Computed values

Crystal, Space group, Functional, Result, experiment
SrCo3AlGa, P63/mmc, PBEsol, ΔH_f -0.13 eV/atom, -
chalcopyrite ZnSiP2, I-42d, HSE06, computed E_g 2.03 eV, "band gap 2.13 eV (77 K, pseudodirect or indirect, weak, E perpendicular to c, possibly defect-related, absorption)"